DFT results

1. rhombohedral PbBi2ZrO6 [R3], at the lattice parameters of CaBi2ZrO6: SCAN theoretical band gap 2.54 eV